RPBE on r²SCAN+rVV10 geometries predicts that single Mo atom on freestanding monolayer 1H-WSe₂ with one W and three adjacent Se atoms removed from the upper face (remark: not checked against measurements; leaving the opening costs more) has a through-sheet diffusion barrier from the deepest site of 1.44 eV.